Computed values

r2SCAN+rVV10//rev-vdW-DF2 run on CF₂C(O)O* on F-precovered Ir(111), 7.8 F nm⁻², cell cross-section 1.03 nm^2 (remark: the same calculation in rev-vdW-DF2 missed its lab check on clean surfaces) finished: formation energy with H₂O(g), CH₄(g), HF(g) and H₂(g) as reference species = 4.17 eV, coverage-induced change in adsorption energy from the clean surface (positive if weaker) = 0.16 eV
r2SCAN+rVV10 + harmonic transition-state theory on rescaled rev-vdW-DF2 geometries and vibrations run on outward diffusion of S at the Si-terminated hexagonal MoSi2(10-11) surface, 1.4 S atoms/nm², from its most stable site up to 2.15 Å deep to that on the surface (remark: not checked against measurements; a host atom moved far off its site; metastable, as a structure with a displaced host atom lies over 1 eV lower; a lower minimum on the inner side makes the barrier from there higher; the saddle leads to a state with a displaced host atom) finished: log₁₀ rate constant (s⁻¹) at 200 °C = 11.6, log₁₀ rate constant (s⁻¹) at 300 °C = 11.8, log₁₀ rate constant (s⁻¹) at 400 °C = 12.0
optB86b-vdW on r2SCAN geometries run on trinickel silicide (Ni₃Si) (#221), Cu in solid solution, rich limits from the elemental reference phases or the onset of spontaneous vacancy formation, neglecting secondary compound phases (remark: the same calculation in r2SCAN missed its lab check; this route is in doubt) finished: equilibrium activation energy Q for diffusion via Ni vacancies in the Ni-rich limit, measured from its lowest-energy site = 2.48 eV, equilibrium activation energy Q for diffusion via Ni vacancies in the Si-rich limit, measured from its lowest-energy site = 1.87 eV
ωB97M-V/SMD//B3LYP-D4 run on second transition state in the aqueous cleavage of the Si-Si bond of SiH(SiH3)(OH)-SiH3 (a cluster model of silicon) by F⁻ with NH4⁺, 3 further explicit waters, etchant at 1 mol/L, its parts already together, associative path; at this point: Si-Si breaks finished: Wiberg index of the scissile Si–Si bond to the leaving group = 0.33, partial charge on the central Si from IAO population analysis = 1.16 e, intrinsic atomic orbital (IAO) charge of the departing silicon = -0.17 e